Computed values

Formula  Case  Method  Average DOS within approximately ±0.2 eV of the Fermi level [states/eV per atom]  Spin polarization around the Fermi energy [%]  Largest atomic spin magnetic moment [Bohr magnetons]
CoPtNi  (001) film, about 13 Å thick ({0001} on the underlying hexagonal axes), with Au for the outermost Pt  DFT-PBEsol  1.311  -72.53  1.846